aqueous cleavage of the Si-Br bond of Si(SiH3)3-Br (a cluster model of silicon after a halogen's etch) by HO2⁻ (keeping its O-O bond), 3 additional explicit H₂O, etchant at 1 mol L⁻¹, associative reaction path by B3LYP-D4/C-PCM (remark: this method missed its lab check; rough, as its top isn't a saddle) → ΔG(lower → upper point) at T = 25 °C using the barrier-determining pair from ωB97M-V 26.9 kJ/mol
the aqueous cleavage of the Si-Si bond of Si(OH)3-SiH2SiH3 (a cluster model of silicon) by OH⁻, 3 further explicit waters, etchant at 1 mol/L, associative path by B3LYP-D4/C-PCM (remark: this method missed its lab check) → ΔG(lower → upper point) at T = 25 °C using the barrier-determining pair from ωB97M-V 63.1 kJ/mol
OH⁻-induced rupture of the Ge–Ge bond in the model germanium cluster GeH(OH)2-GeH3 in water with N(CH3)4⁺ present, 1 M pre-complexed etchant, +3 explicit H2O, associative route by B3LYP-D4/C-PCM (remark: this method missed its lab check; ωB97M-V's barriers for Ge and SiGe are far above those from measured etch rates) → ΔG(lower → upper point) at T = 25 °C using the barrier-determining pair from ωB97M-V 72.6 kJ/mol
the aqueous oxidation of the Si-Si bond of Si(SiH3)2F-SiH3 (a cluster model of silicon) by peracetic acid with HF, 3 further explicit waters, etchant at 1 mol/L, its parts already together, multistep oxidation by B3LYP-D4/C-PCM (remark: this method missed its lab check) → ΔG(lower → upper point) at T = 25 °C using the barrier-determining pair from ωB97M-V 66.0 kJ/mol
Si-N cleavage reaction in silicon nitride wet etching by aqueous OH⁻ (model cluster Si(NH2)3-NH2), etchant 1 mol dm⁻³, 1 additional explicit solvent water, associative mechanism by B3LYP-D4/C-PCM (remark: this method missed its lab check; with so few waters the barrier may be far off; ωB97M-V's Si-N barriers are far below those from measured etch rates) → ΔG(lower → upper point) at T = 25 °C using the barrier-determining pair from ωB97M-V 75.5 kJ/mol
the aqueous cleavage of the Hf-N bond of HfF3-NHHf(OH)3 (a cluster model of the oxidised surface of a nitride of Hf) by HCl, 3 further explicit waters, etchant at 1 mol/L, its parts already together, a path on which the metal first binds the new group by B3LYP-D4/C-PCM (remark: this method missed its lab check; the metal has fewer neighbors than in many solids, so may react far more easily than its film; the metal may hold too few waters; ωB97M-V's barriers on metals are below measured ones; forms with a further bridge, which can be much lower, were left out) → ΔG(lower → upper point) at T = 25 °C using the barrier-determining pair from ωB97M-V 58.8 kJ/mol
the aqueous cleavage of the Si-C bond of SiF3-C6H5 (a cluster model of a low-k film, as made or after a plasma) by F⁻, 3 further explicit waters, etchant at 1 mol/L, associative path by B3LYP-D4/C-PCM (remark: this method missed its lab check) → ΔG(lower → upper point) at T = 25 °C using the barrier-determining pair from ωB97M-V 126.2 kJ/mol